Simulation summary

DFT (PBE) run on YNbO4 [P2/c], (001) surface, 10.5 Å film (remark: doubtful: it includes the strain energy of another functional's geometry) finished: surface energy = 0.81 J/m²
DFT (PBEsol) run on B1 rubidium chloride (001), d_slab = 6.5 Å finished: surface energy = 0.11 J/m²
DFT (PBEsol) run on β-As2BaZn2, substitutional P on the As site (PAs), substitution level 1/10 finished: density of states within about 0.4 eV of the Fermi level = 0.074 states/eV per atom
SevenNet-l3i5 (machine-learned potential) run on Hf2S5SeZr, nanosheet finished: mean in-plane Young's modulus of the sheet = 62.66 N/m
PBE+D3 run on CdCl8Li4Zn [F-43m, #216] finished: bulk modulus = 34 GPa
DFT-LDA run on NbSSe [P-6m2, #187], substitutional Bi on the Se site (BiSe), substitution level 1/8 finished: density of states within about 0.4 eV of the Fermi level = 0.630 states/eV per atom
HSE06@PBE run on Al5GaS3Se9Tl6 [P31m, #157] finished: calculated band gap = 1.23 eV
DFT (PBEsol) run on Al4InN5 [R-3m, #166], neutral N self-interstitial (N_i), 40 atoms/cell finished: net spin moment of the cell = 1 μB, largest spin moment on one atom = 0.214 μB
r2SCAN meta-GGA run on As2BeGe [R3m, #160], substitutional Sb on the Ge site (SbGe), substitution level 1/7 finished: density of states within about 0.4 eV of the Fermi level = 0.109 states/eV per atom
SevenNet-l3i5 (machine-learned potential) run on NbV [Cmmm, #65] (remark: doubtful: it relaxed to a cell whose proportions differ from the given one's by over 8%) finished: energy of formation = 0.07 eV per atom
WC run on As2CaPd2 (100) [I4/mmm, #139], d_slab = 8.6 Å (remark: doubtful: it includes the strain energy of another functional's geometry) finished: surface energy = 0.90 J/m²
PW91 run on alpha-MnAs [P63/mmc] finished: density of states within about 0.4 eV of the Fermi level = 0.724 states/eV per atom, spin polarisation near the Fermi level = -19.63 %, largest spin moment on one atom = 2.788 μB [expt.: ordered moment 2.7 μB (powder, for Mn, 293 K, form factor extrapolated to H = 0, neutron diffraction)]